Calculated properties

Q: What does B3LYP-D4/C-PCM give for the aqueous cleavage of the Si-N bond of SiF3-NHSiH3 (a cluster model of silicon nitride) by water (3 further explicit waters, in pure water, associative path) (remark: this method missed its lab check; ωB97M-V's Si-N barriers are far below those from measured etch rates)?
A: The free energy rise between the two structures that determine the ωB97M-V barrier (25 °C) is 24.3 kJ mol⁻¹.

Q: What does ωB97M-V//ωB97X-D3(BJ) give for electron-impact ion-pair formation from gas-phase AlCl(OH)2 giving Al(OH)2⁺ and Cl⁻ (remark: not checked against measurements; a structure keeps a stray imaginary mode)?
A: The E_th (thermochemical, 0 K) is 8.74 eV.

Task: estimate the rev-vdW-DF2//r2SCAN+rVV10 result for the reaction [CH3O3S]* + MoCl5 → Cl* + [CH3O3S]MoCl4* at a full inhibitor layer of methanesulfonic acid (bound by MeSO3H → CH3SO3* + ½ H2; 5.9 per nm²) on bare Mo(110) (1.54 nm² cell) (remark: not checked against measurements).
Answer: energy change of reaction from isolated reactants to adsorbed products 0.08 eV

Task: estimate the LAK on r2SCAN geometries result for an O atom (bonded to 3 In and 1 Zn; 2.90 Å from the defect) at an O vacancy holding one H (charge -1; as H on metal; the missing O was bonded to 2 In and 2 Zn; nearest metals Ga at 1.6 Å, In at 1.6 Å, Zn at 2.1 Å, Ga at 3.2 Å and Zn at 3.4 Å) in amorphous indium gallium zinc oxide with an atomic ratio of In:Ga:Zn = 3:1:1 (remark: such values missed their lab check; a learned potential made the glass; it may ionize in a larger cell; metals trap two of the electrons, and in HSE06 such forms are almost never as stable as charge +1).
Answer: oxygen-17 quadrupolar coupling C_Q -2.19 MHz

Task: estimate the r²SCAN result for monoclinic (P21/c) Hf0.5Zr0.5O2 with Ti on 12.5% of the cation sites (stress-free, one quasi-random Hf14Zr14Ti4O64 cell).
Answer: mean static k value at fixed strain 21.3, lowest principal low-frequency permittivity at constant strain, electronic plus ionic 16.6, middle principal static relative permittivity at fixed strain 22.6 and largest eigenvalue of the static dielectric tensor at fixed strain 24.8

Q: What does r²SCAN give for an O atom (neighbours Ga at 1.87 Å (which has 3 O), Ga at 1.91 Å (4 O), In at 2.21 Å (5 O); 1.79 Å from the defect) at an O vacancy holding one H (charge 0; as H on metal; the missing O was bonded to 3 In and 1 Ga; nearest metals Ga at 1.7 Å, In at 2.0 Å, In at 2.3 Å, In at 2.5 Å and Ga at 3.4 Å) in InGaZnO4 with an amorphous structure (remark: a learned potential made the glass; this form is never the stable one in HSE06)?
A: The spin-up minus spin-down s-electron count in the atomic PAW sphere is 0.008 electrons and the α minus β p-electron population in the atom's PAW sphere is 0.043 electrons.

Task: estimate the scalar-relativistic r2SCAN result for an isolated neutral Br–Mo atom pair (lowest-energy state found, ratio of the interatomic potential to the unscreened nuclear repulsion) (remark: not checked against measurements).
Answer: screening function φ(0.3 Å) 0.131, screening function φ(0.35 Å) 0.102, screening function φ(0.4 Å) 0.0810, screening function φ(0.45 Å) 0.0664, screening function φ(0.5 Å) 0.0530 and screening function φ(0.6 Å) 0.0341

Task: estimate the binary-encounter-Bethe (BEB) theory on Hartree-Fock orbitals with an ωB97M-V threshold result for gaseous ScCl3(OH2) (name: aquatrichloroscandium) (remark: not checked against measurements; Hartree-Fock's electronic state may differ from DFT's).
Answer: total electron impact ionisation cross-section at 100 eV 14.1 Å², total electron impact ionisation cross-section at 200 eV 11.1 Å², total electron impact ionisation cross-section at 500 eV 6.51 Å² and total electron impact ionisation cross-section at 1000 eV 3.94 Å²